Calculated properties

[PBEsol] S substituting for Ti at the coincidence interface of C54 TiSi2(001) with Ti-terminated TiN(111), interfacial area of 1.38 nm² per solute, 7:19 surface-cell matching, rotated 4.2°, strains of -3.1% and -3.6% applied to TiN, a the shortest and c the longest lattice axis (remark: not checked against measurements; an idealized interface, with no sites tried inside the TiN; the host has moments that may be an artifact; the interface was relaxed in a higher electronic state): energy of the solute at its most stable segregation site minus that on a substitutional site in bulk TiSi₂ = -3.21 eV
[r2SCAN+rVV10] S substituting for Si at the coincidence interface of C54 TiSi2(001) with two sheets of graphene, substituting on the most open Si site, one solute atom per 0.59 nm², matched at 1:4 surface cells, rotated by 0.1°, graphene strained by -2.8% and -3.4%, with a the shortest axis and c the longest (remark: not checked against measurements; an idealized interface, with no sites tried inside the graphene): E_seg vs. substitutional solute in bulk TiSi₂ (E_seg < 0: segregation favored) = -1.66 eV
[r²SCAN] TiSi₂ (Strukturbericht C54), (011) twin boundary, Ti on Si site, one antisite atom per 1.13 nm², with a the shortest axis and c the longest (remark: not checked against measurements): energy of the solute at its most stable segregation site minus that on a substitutional site in bulk TiSi₂ = -0.08 eV
[r²SCAN] Si substituting for Ti at the coincidence interface of C54 TiSi2(001) with Si-terminated 3C-SiC(111), substituting for Ti 1.1 Å from the interface plane, one antisite atom per 0.59 nm², matched at 3:7 surface cells, rotated by 10.7°, SiC strained by 1.6% and 1%, with a the shortest axis and c the longest (remark: not checked against measurements; an idealized interface, with no sites tried inside the SiC; the antisite atom relaxes over 1 Å off that site): E_seg vs. substitutional solute in bulk TiSi₂ (E_seg < 0: segregation favored) = -2.53 eV
[r²SCAN] S substituting for Si at the coincidence interface of C54 TiSi2(001) with Ta-terminated WC-type TaN(0001), substituting on the most compressed Si site, one solute atom per 1.38 nm², matched at 7:19 surface cells, rotated by 4.2°, TaN strained by -1.2% and -1.8%, with a the shortest axis and c the longest (remark: not checked against measurements; an idealized interface, with no sites tried inside the TaN; the host has moments that may be an artifact): E_seg vs. substitutional solute in bulk TiSi₂ (E_seg < 0: segregation favored) = 0.11 eV